Formula & Case & Method & Remark & Overall reaction energy per removed atom [eV] \\
\hline
GaF$_3$(01$\bar{1}$2) at its fivefold site & reaction Ga* + 3 F* + 3 Zn(C2H5)2(g) → Ga vacancy + Ga(C2H5)3(g) + 3 ZnF(C2H5)(g) at a top Ga atom (originally bonded to 5 F), 2.01 nm² cell & r2SCAN+rVV10 & this method missed its lab check on which materials etch & 4.00 \\